amorphous InGaZnO4 cooled from the melt at 270 K/ps, In atom (bonded to 5 O at 2.13 to 2.21 Å), quenched sample no. 8, free of defects | LAK on r²SCAN geometries (remark: such values missed their lab check, which had only other elements; a learned potential made the glass; the sign means little, as η is near 1) | ¹¹⁵In nuclear quadrupole coupling constant (C_Q): 235 MHz